Calculated properties

r²SCAN predicts that tungsten incorporated on the titanium sublattice in HfTiN2 [#59] (substituted fraction x = 1/8) has a substitution energy of 3.84 eV.
PBEsol predicts that Ti3In [Imm2] has a mean distance from In to its 12 nearest neighbours of 2.919 Å.
PBE predicts that TaGeSi [P3212] (remark: doubtful) has a density of states within about 0.2 eV of the Fermi level of 0.364 states/eV per atom.
PBE predicts that a neutral missing oxygen atom (site 1 of 3) in TiO2 [#20] (36-atom supercell, O-rich conditions) has a formation energy of 5.98 eV.
PBEsol predicts that the (100) surface of orthorhombic MgSiN2 [Pna21] (13.2 Å film) has an ionization potential of 4.86 eV.
PET-OMat-S (machine-learned potential) gives a (100)-oriented MoSi2-type Cr2Al surface (d_slab = 8.9 Å) a surface energy of 2.63 J/m2.
PBEsol gives a (11-20)-oriented CoFe surface [#166] (d_slab = 5.0 Å) (remark: doubtful) a density of states within about 0.2 eV of the Fermi level of 1.122 states/eV per atom and a spin polarisation near the Fermi level of -67.58 %.
PBEsol gives Hg5S2Se2Te [#44] a volume of 28.6 Å³/atom.
PW91 gives lead incorporated on the aluminum sublattice in InGa3Al2P6 [#25] (substituted fraction x = 1/4) (remark: doubtful: it includes the strain energy of another functional's geometry) a substitution energy of 2.61 eV.
PBE gives a (100)-oriented HfZrTi2O8 surface [#119] (d_slab = 6.8 Å) an ionization potential of 7.15 eV.
PBEsol predicts that K8Sn3SiO12 [#6] has a mean distance from Sn to its 5 nearest neighbours of 2.044 Å and a mean distance from Si to its 5 nearest neighbours of 1.789 Å.
r²SCAN predicts that a neutral hafnium interstitial in epsilon-HfH2 [#139] (24-atom supercell, H-rich conditions) has a formation energy of 10.70 eV.
revPBE+D3(BJ) gives the (111) surface of Mg3Sn [Pm-3m] (7.7 Å film) a work function of 4.02 eV.
PBEsol predicts that ZrTi3O8 [#121] has a hole mass (harmonic mean over directions) of 1.393 m_e.
PBE predicts that the (100) surface of TiIrSi2 [Pmn21] (7.9 Å film) has a surface energy of 1.29 J/m2.
PBEsol gives PbCdTe2 [#166] (remark: without LO-TO splitting) a highest zone-center phonon of 113 cm-1.
PBEsol+D3(BJ) predicts that a (11-20)-oriented InGaPAs surface [#160] (d_slab = 12.4 Å) has an ionization potential of 4.99 eV.
PET-MAD-S 1.6+D3(BJ) (machine-learned potential) gives GaAl2PAs2 [#44] a volume of 21.7 Å³/atom.
r²SCAN predicts that a (010)-oriented ZrPtSi2 surface [#31] (d_slab = 11.5 Å) has a density of states within about 0.2 eV of the Fermi level of 0.363 states/eV per atom.
PET-OMat-S (machine-learned potential) predicts that Hf2CoCuGe2 [#160] (remark: without LO-TO splitting) has a highest zone-center phonon of 246 cm-1.
PBE gives a (010)-oriented WTiIr2O8 surface [#71] (d_slab = 9.7 Å) a density of states within about 0.2 eV of the Fermi level of 0.700 states/eV per atom.
PET-MAD-S 1.6 (machine-learned potential) predicts that La4AgHgCu2Sb8 [#121] has a shear modulus (Hill average) of 24.80 GPa, a Young's modulus (Hill average) of 65.50 GPa, a highest zone-centre vibration of the computed cell of 163.3 cm⁻¹ and an energy of mixing from La2AgCuSb4 and La2HgCuSb4 in the P-4m2 structure of -4.512 meV/atom.
PBEsol gives Sn2GeSiO8 [#44] (remark: doubtful: it includes the strain energy of another functional's geometry) a formation energy of -1.92 eV/atom.
vdW-DF-C09 predicts that a neutral S vacancy in a sheet of H2Al2SO3 (32-atom cell) (remark: doubtful) has an electron affinity of 0.97 eV.
HSE06@PBE gives a 2D slab of Mg4I5Br3 an electron affinity of 2.19 eV.
HSE06+D3(BJ) predicts that the (010) surface of AlH3 [Pnnm] (11.0 Å film) has an ionization potential of 6.96 eV.
PBEsol+U gives titanium incorporated on the tantalum sublattice in ferroelectric LiTaO3 (substituted fraction x = 1/8) a net spin moment of the cell of 1 μB and a largest spin moment on one atom of 0.127 μB.
r2SCAN+SOC gives a (001)-oriented rock-salt HfN surface (d_slab = 13.6 Å) a density of states within about 0.2 eV of the Fermi level of 0.266 states/eV per atom.
revPBE gives nitrogen incorporated on the oxygen sublattice in zinc-blende CuO (6.25% N-doped) a density of states within about 0.4 eV of the Fermi level of 1.008 states/eV per atom.
SevenNet-0 (machine-learned potential) gives In5Ga2Sb7 [R3m] an elastic constant C44 of 11.99 GPa, a Poisson's ratio (Hill average) of 0.345 and a Vickers hardness (empirical estimate) of 1.918 GPa.
PBE predicts that C substituting for N (next to 2 Ta and 4 V) in TaNbVN3 [Amm2] (16.7% C) (remark: doubtful) has a density of states within about 0.4 eV of the Fermi level of 0.327 states/eV per atom.
GFN1-xTB (tight binding) gives Ge6Si [#12] a calculated gap between filled and empty levels of 0.060 eV.